DFT results

| crystal | case | method | remark | isotropic ¹¹⁵In hyperfine coupling [MHz] | principal ¹¹⁵In hyperfine value (smallest in size) [MHz] | principal ¹¹⁵In hyperfine value (middle in size) [MHz] | principal ¹¹⁵In hyperfine value (largest in size) [MHz] |
|---|---|---|---|---|---|---|---|
| a-InGaZnO₄ at a low density of 5.24 g/cm³ | In atom (neighbours O at 2.12, 2.13, 2.14, 2.17 and 2.20 Å; nearest metal In at 3.23 Å; 3.73 Å from the defect) at an O vacancy (charge +1; the missing O was bonded to 2 Ga and 1 Zn; nearest metals Ga at 1.8 Å, Zn at 2.1 Å, Ga at 2.5 Å, In at 3.4 Å and In at 3.7 Å) | HSE06 on r²SCAN geometries | not checked against measurements; a learned potential made the glass; this method's Ga and In couplings were 30 to 70% too small in two measured radicals; the isotropic part lacks core polarization; this form is never the stable one in HSE06 | 41.9 | 40.3 | 40.9 | 44.5 |